Computed values

r2SCAN meta-GGA predicts that LaLu7Ir8 (P4/mmm, no. 123) (rich: Ir) has an E_surf (lowest-energy face and termination, Ir-rich limit) of 1.04 J/m2 and a work function Φ of the most stable surface in its lowest-energy termination (Ir-rich limit) of 1.90 eV.